Calculated properties

With r2SCAN meta-GGA, we obtain for a hydrogen–nitrogen defect pair (H(i)–N(O)) in cuprite Cu2O (charge state 0) a Cu Bader charge (one atom, 3.3 Å from the defect center) of 0.56 e, an O Bader charge averaged over 2 atoms located 3.5 Å from the center of the defect of -1.11 e, an O Bader charge (one atom, 3.6 Å from the defect center) of -1.10 e, a Cu Bader charge (one atom, 3.6 Å from the defect center) of 0.55 e, a Cu Bader charge (one atom, 3.7 Å from the defect center) of 0.55 e and a Cu Bader charge averaged over 2 atoms located 4.0 Å from the center of the defect of 0.55 e.
With r2SCAN meta-GGA, we obtain for a copper dopant on a tungsten site (Cu(W)) in WN (Pm-3m) a Bader charge on Cu of 0.60 e, a μ(Cu) of 0.0 μB, a trace of the relaxation volume tensor of -1.5 Å^3 and a shortest Cu-N interatomic distance of 2.08 Å.
With r2SCAN meta-GGA, we obtain for Cu(i) migration in Ti3SiC2 (P63/mmc) a Bader charge on Cu at the saddle point of -0.88 e, a Cu magnetic moment at the saddle point of 0.0 μB, a saddle-point relaxation volume of 9.6 Å^3, a d_min(Cu-Si) at the TS of 2.16 Å and a d_min(Cu-Ti) at the TS of 2.44 Å.
Calculations on a surface Cu atom (bonded to 9 Cu, and to O of the adsorbate; 0.1 Å above the adsorbate-free surface's top heavy atom) beside intact adsorbed benzaldehyde on bare Cu(111) surface (at a coverage of 1.14/nm²) with r2SCAN on r2SCAN+rVV10 geometries yield a Cu Bader charge (ground state) of 0.20 e and a Bader charge of Cu with the core hole (hole charge included) of 0.69 e.
With r2SCAN meta-GGA, we obtain for interstitial Cu in amorphous SnO2 (charge state +2, averaged over cells) (remark: a learned potential made the glass) a Bader net charge q_B of Cu at the initial site of the migration path of 1.19 e, a total magnetic moment in the initial state of migration of 1 μB, a NN distance of Cu (initial state, IS, of the migration path) of 1.92 Å and a strain energy of the glass in the initial state of migration of 1.77 eV.
With r2SCAN meta-GGA, we obtain for interstitial Cu in amorphous Ta4N5 (largest interstitial voids as initial sites, relaxed, arithmetic mean over sites) (remark: a learned potential made the glass) an electrons lost by Cu at its resting site (Bader analysis) of 0.26 e, an atoms-in-molecules (AIM) volume of Cu at its stable site of 12.7 Å^3, an atomic magnetic moment of Cu at a local energy minimum of 0.0 μB and a relaxed NN distance around Cu of 1.97 Å.
Calculations on an extra Cu atom in borosilicate glass with four B to 15 Si (defect charge +2, energetically preferred site of each cell, arithmetic mean over cells) with r2SCAN meta-GGA (remark: the glass is a bond-switching model) yield a Bader charge on the Cu atom of 1.27 e and a M_tot of 1 μB.
With r2SCAN meta-GGA, we obtain for Cu migration by the vacancy mechanism in Re (P63/mmc) (on Re's site, paired with a vacancy of Re) a Bader charge on Cu at the saddle point of -0.16 e, a Cu magnetic moment at the saddle point of 0.0 μB, a saddle-point relaxation volume of -6.1 Å^3 and a d_min(Cu-Re) at the TS of 2.55 Å.
Calculations on interstitial Cu in 4H-SiC (P63mc) (4H polytype, charge +1, atom: Cu with 4 C at 1.96 to 1.97 Å and 6 Si at 2.30 Å, part of the defect) with r2SCAN meta-GGA yield a net Bader charge on Cu in the ground state of 0.26 e.
Calculations on one Cu atom on substrate-free monolayer 1H-WS2 with one vacant W site (in its adsorbed configuration) with r2SCAN+rVV10 yield a Bader charge on the Cu atom of 0.59 e, a local magnetic moment on the Cu atom from Hirshfeld partitioning of 0.04 μB, a M_tot of 1 μB, a nearest-neighbour Cu–S distance of 2.26 Å and a nearest-neighbour Cu–W distance of 2.95 Å.
Calculations on an interstitial Cu atom in amorphous hydrogenated silicon nitride, a-SiN:H, containing 20 at.% H (charge state 0, averaged over cells) with r2SCAN meta-GGA (remark: the glass is a bond-switching model; charge or spin leaves the guest in some cells) yield a Bader charge of Cu at the transition state of migration of 0.49 e, a total magnetic moment at the transition state of migration of 1 μB, a first-neighbor distance of Cu at the saddle point for migration of 1.77 Å and an elastic strain energy of the glass network at the migration transition state of 2.35 eV.
With r2SCAN meta-GGA, we obtain for substitutional Cu on the Ni site in amorphous Ni50Zr50 (avg. over sites) (remark: a learned potential made the glass) a Bader charge on the Cu atom of -1.32 e, a Bader region volume of the Cu atom of 19.1 Å^3, a magnetic moment per Cu atom of 0.0 μB and a distance from Cu to its nearest neighbor of 2.53 Å.
Calculations on interstitial Cu in amorphous MgSiO3 (charge state +1, averaged over cells) with r2SCAN meta-GGA (remark: a learned potential made the glass) yield a Bader charge of Cu at the transition state of migration of 0.69 e, a total magnetic moment at the transition state of migration of 0 μB, a first-neighbor distance of Cu at the saddle point for migration of 1.88 Å and an elastic strain energy of the glass network at the migration transition state of 0.83 eV.
Calculations on interstitial Cu in organosilicate glass (SiCOH) with a CH3/Si ratio of 2/3 (defect charge 0, energetically preferred site of each cell, arithmetic mean over cells) with r2SCAN meta-GGA (remark: the glass is a bond-switching model) yield a Bader charge on the Cu atom of 0.48 e and a M_tot of 1 μB.
With r2SCAN meta-GGA, we obtain for interstitial Cu in amorphous Sc2O3 (defect charge 0, energetically preferred site of each cell, arithmetic mean over cells) (remark: a learned potential made the glass; charge or spin leaves the guest in some cells) a Bader charge on the Cu atom of 0.30 e and a M_tot of 1 μB.
With r2SCAN meta-GGA, we obtain for Cu migration by the interstitial mechanism in Ta2C (P-3m1) a Bader charge on Cu at the saddle point of -0.52 e, a Cu magnetic moment at the saddle point of 0.0 μB, a saddle-point relaxation volume of 17.0 Å^3, a d_min(Cu-C) at the TS of 1.96 Å and a d_min(Cu-Ta) at the TS of 2.16 Å.
Calculations on amorphous SiBCN with 8% H and one added Cu atom (defect charge -1, energetically preferred site of each cell, arithmetic mean over cells) with r2SCAN meta-GGA (remark: the glass is a bond-switching model; the guest binds to a flaw of the glass in some cells) yield a Bader charge on the Cu atom of 0.38 e and a M_tot of 0 μB.
With r2SCAN meta-GGA, we obtain for an extra Cu atom in amorphous Ru46W28N26 (relaxed from the largest voids, mean over sites) (remark: a learned potential made the glass) an electrons lost by Cu at its resting site (Bader analysis) of 0.21 e, an atoms-in-molecules (AIM) volume of Cu at its stable site of 11.5 Å^3, an atomic magnetic moment of Cu at a local energy minimum of 0.0 μB and a relaxed NN distance around Cu of 2.08 Å.
With r2SCAN+rVV10, we obtain for one Cu atom on free-standing monolayer 1H-MoS2 with O in place of one S of the upper face (where it lands from above) a Bader charge on the Cu atom of 0.53 e, a local magnetic moment on the Cu atom from Hirshfeld partitioning of 0.26 μB, a M_tot of 1 μB, a nearest-neighbour Cu–O distance of 2.06 Å, a nearest-neighbour Cu–S distance of 2.25 Å and a nearest-neighbour Cu–Mo distance of 2.69 Å.
Calculations on an extra Cu atom in amorphous Al3O3N (charge -1, mean over cells' lowest sites) with r2SCAN meta-GGA (remark: a learned potential made the glass) yield a Bader charge on the Cu atom of -0.63 e and a M_tot of 0 μB.
Calculations on vacancy-assisted copper migration in TaSi2 (P6222) (substitutional on the Ta site, paired with V_Ta) with r2SCAN meta-GGA yield a Q_Bader(Cu), lowest-energy state of -0.02 e, a m_Cu, lowest-energy state of 0.0 μB, a relaxation volume in the lowest-energy state of -5.0 Å^3, a closest Cu-Si contact in the lowest-energy structure of 2.43 Å and a closest Cu-Ta contact in the lowest-energy structure of 2.92 Å.
With r2SCAN meta-GGA, we obtain for an extra Cu atom in amorphous sp²-bonded BN (defect charge +1, energetically preferred site of each cell, arithmetic mean over cells) (remark: the glass is a bond-switching model; the guest binds to a flaw of the glass in some cells) a Bader charge on the Cu atom of 0.61 e and a M_tot of 0 μB.
Calculations on interstitial Cu in amorphous Nb2O5 (charge state +1, averaged over cells) with r2SCAN meta-GGA (remark: a learned potential made the glass) yield a Bader net charge q_B of Cu at the initial site of the migration path of 0.85 e, a total magnetic moment in the initial state of migration of 0 μB, a NN distance of Cu (initial state, IS, of the migration path) of 1.87 Å and a strain energy of the glass in the initial state of migration of 0.55 eV.
Calculations on Cu on Zr's site in amorphous Zr41Si11N48 (mean over sites) with r2SCAN meta-GGA (remark: a learned potential made the glass) yield a Bader charge on the Cu atom of 0.44 e, a Bader region volume of the Cu atom of 13.5 Å^3, a magnetic moment per Cu atom of 0.0 μB and a distance from Cu to its nearest neighbor of 1.98 Å.